First-principles data

Ca7Pt3 in #186
functional: DFT (PBE)
magnetization M: 0.00 μB/atom

CdMn2O3 in #44
functional: r2SCAN+U
magnetization M: 0.00 μB/atom

Rb3Mn2OsH9 in #166
functional: HSE06+D3
magnetization M: 0.00 μB/atom

Lu3Au3Sb4 in I-43d
functional: DFT (r2SCAN)
magnetization M: 0.00 μB/atom

Li3UN3 in #162
functional: DFT (PBE)
magnetization M: 0.00 μB/atom

LiPd3 in #225
functional: DFT (PBE)
magnetization M: 0.00 μB/atom

PtAu8In in #65
functional: DFT (r2SCAN)
magnetization M: 0.00 μB/atom

Pd6PtZn2Tl in Cmmm
functional: DFT (r2SCAN)
magnetization M: 0.00 μB/atom